formula, case, method, remark, result
F-decorated V_O near the interface between amorphous SiO2 and monolayer MoS2, 1.8 Å into the a-SiO2 from interface 1, HISS, one site in one model; includes a wider rearrangement of the stack; the same calculation in HSE06 missed its lab check, ε(+1/0) − E_VBM (monolayer MoS2) 1.85 eV
cubic diamond (C), "O_C, -1 charge state with 1 unpaired e⁻", r²SCAN + T-matrix, "not checked against measurements; leaves out scattering by the defect's spin or reorientation; rough, as its spin state depends on the k-points", "minimum resonant phonon-scattering frequency, sharp or broad, from the phase shifts δ(ω) 9.7 THz"
the reaction HCOOH* → HCO* + OH* on Mo(321) precovered with 10.8 F per nm², 1.11 nm² cell, RPBE//rev-vdW-DF2, any barrier to entering the layer is left out, "transition-state level on the energy profile, with the gas-phase reactant as zero 1.26 eV"
zircon-type ZrSiO4, "nearest-neighbor La_Zr–La_Zr pair, charge -1, spin 1/2, about Cs symmetry, nucleus: O with 1 Si at 1.60 Å, 1 Zr at 2.14 Å and 1 La at 2.53 Å, 2.44 Å from the atom with the most spin", r²SCAN on HSE06 geometries, in a test radical the isotropic part was over 25% off the all-electron value, isotropic ¹⁷O HFCC -17.9 MHz; electron–nuclear dipolar coupling constant T for ¹⁷O (A∥ = A_iso + 2T) -26.4 MHz